MgNiO3 (space group R-3), (0001) surface, 13.5 Å film / LDA (remark: doubtful: it includes the strain energy of another functional's geometry) / surface energy 1.09 J/m²
MgZrSe2 (space group P63/mmc) / LDA (remark: doubtful: the gap is so narrow that the bands may be inverted) / hole mass (harmonic mean over directions) 0.343 m_e
rhombohedral Au2Ag2In (space group R3m) / r²SCAN / lattice constant a 3.014 Å / lattice constant c 35.36 Å
Ba2Lu2O5 (space group Ima2) / DD-r2SCANH / calculated widest gap near the Fermi level 4.940 eV / calculated gap between filled and empty levels 4.940 eV
(100)-oriented tetragonal LaAg4Al2 surface (space group I4/mmm), thickness t = 7.0 Å / HSE06 (remark: doubtful: it includes the strain energy of another functional's geometry) / surface energy 1.01 J/m²
tetragonal MgBeSnPbAs4 (space group I-4) / HSE06 / mean electron mass 0.08 electron masses
In6GaSb7 (space group P1), neutral In vacancy (site 2 of 6), 28-atom cell, from the pure elements / optB88-vdW (remark: doubtful: it includes the strain energy of another functional's geometry) / defect formation energy 1.70 eV
orthorhombic Hf2TiSnZn2N2 (space group Amm2) / SOGGA11 / energy of formation -0.46 eV per atom
HfW2MoSi8 (space group Fmmm), Al substituting for Si (next to 1 Mo, 5 Si and 4 W), 1 in 16 / HSE06 (remark: doubtful: it includes the strain energy of another functional's geometry) / substitution energy 0.23 eV
Hf2Sn2S5Se3 (space group Pm), Sb substituting for S (site 2 of 5), 1 in 10 / r2SCAN+rVV10 (remark: doubtful) / net spin moment of the cell 0.333 μB / largest spin moment on one atom 0.083 μB
B20 nickel monosilicide (space group P2_13) / r²SCAN / density of states within about 0.4 eV of the Fermi level 0.322 states/eV per atom
(001)-oriented orthorhombic Mg4YAg surface (space group Pmma), thickness t = 7.6 Å / HSE06 / density of states within about 0.2 eV of the Fermi level 0.683 states/eV per atom
Ni4Cu (space group I4/m), (110) surface, 7.8 Å film / vdW-DF-cx (remark: doubtful: it includes the strain energy of another functional's geometry) / surface energy 3.30 J/m²
triclinic V2MoSe6 (space group P-1), tungsten at the molybdenum position, 1 out of 4 / rev-vdW-DF2 / density of states within about 0.4 eV of the Fermi level 0.455 states/eV per atom
GaAl2B2As5 (space group R3m), (11-20) surface, 3.8 Å film / rev-vdW-DF2 / electron affinity 4.20 eV
cubic palladium diselenide (space group Pa-3), niobium at the palladium position, 1 out of 8 / PET-OMat-S (machine-learned potential) / substitution energy -0.50 eV
trigonal KRhTe2 (space group P-3m1) / HSE03+SOC / calculated smallest direct gap 1.180 eV / hole mass (harmonic mean over directions) 0.385 m_e
(100)-oriented tetragonal Ti4MoC4 surface (space group I4/m), thickness t = 6.8 Å / HSE06 / density of states within about 0.2 eV of the Fermi level 0.319 states/eV per atom
L12 Ni3Fe (space group Pm-3m), titanium at the iron position, Ti doping level: 25% / r²SCAN / density of states within about 0.4 eV of the Fermi level 0.580 states/eV per atom / spin polarisation near the Fermi level -53.72 % / net spin moment of the cell 15.71 μB / largest spin moment on one atom 3.212 μB
rhombohedral Mg3Ag4Al (space group R-3m), neutral magnesium on the silver site (8-fold site), pure-element reservoirs, 32-atom supercell / HSE06 (remark: doubtful: it includes the strain energy of another functional's geometry) / defect formation energy 0.68 eV
ScHfZr2N (space group P2/m), W substituting for Sc, 1 in 6 / r²SCAN / substitution energy 0.50 eV
monoclinic BaPt4Pd8 (space group C2/m), neutral vacant palladium site (10-fold site), pure-element reservoirs, 26-atom supercell / rMS-RPBEl (remark: doubtful: it includes the strain energy of another functional's geometry) / defect formation energy 1.11 eV
TiIrP (space group P-62m) / r²SCAN / lattice constant a 6.226 Å / lattice constant c 3.748 Å / density 10.73 g/cm³ / mean distance to the nearest neighbour 2.422 Å / shortest distance between two atoms 2.334 Å
tetragonal Y8Ge5Sn (space group I-4), aluminum at the germanium position (site 1 of 2), Al doping level: 20% / HSE06 / density of states within about 0.4 eV of the Fermi level 0.387 states/eV per atom